1. W at the Σ3 (112)[1-10] symmetric tilt grain boundary (coherent twin) in bcc Mo, substituting for Mo, 2.74 solute atoms per nm²: LAK + Landauer transport (remark: the same calculation in r2SCAN missed its lab check on pure metals' clean boundaries; the solute hardly binds there; the solute's site lies off the boundary plane; may not be converged) specific resistance added to the clean boundary's 0.016 fΩ m², specific resistance 0.693 fΩ m², mean electron reflection probability 44.4 %, Landauer conductance per area 0.6410 ×10¹⁵ S/m²
2. interstitial O at the asymmetric 86° grain boundary (8 -9 1 5)/(4 -3 -1 -15) in hcp Ru, site ranked 27 of 143 from the most stable by a learned potential, 0.97 solute atoms per nm²: r²SCAN + Landauer transport (remark: this method missed its lab check on pure metals' clean boundaries) specific resistance added to the clean boundary's 0.006 fΩ m², specific resistance 0.820 fΩ m², mean electron reflection probability (incident from the (8 -9 1 5) grain) 54.4 %, mean electron reflection probability (incident from the (4 -3 -1 -15) grain) 60.3 %, Landauer conductance per area 0.6994 ×10¹⁵ S/m²
3. C occupying an interstitial site at the CsCl-type RuAl Σ5 (310)/[001] symmetric tilt grain boundary, 1.18 solute atoms per nm²: LAK + Landauer transport (remark: the same calculation in r2SCAN missed its lab check on pure metals' clean boundaries; may not be converged) specific resistance added to the clean boundary's -0.24 fΩ m², specific resistance 2.33 fΩ m², mean electron reflection probability 75.2 %, Landauer conductance per area 0.3231 ×10¹⁵ S/m²
4. interstitial O at the asymmetric 52.2° grain boundary (3 -4 0)/(2 -11 10) (Σ75) in fcc Cu, site ranked 3 of 96 from the most stable by a learned potential, 1.04 solute atoms per nm²: PBEsol + Landauer transport (remark: the same calculation in r2SCAN missed its lab check on pure metals' clean boundaries; may depend on the cell's size) specific resistance added to the clean boundary's 0.118 fΩ m², specific resistance 0.313 fΩ m², mean electron reflection probability 26.8 %, Landauer conductance per area 0.8560 ×10¹⁵ S/m²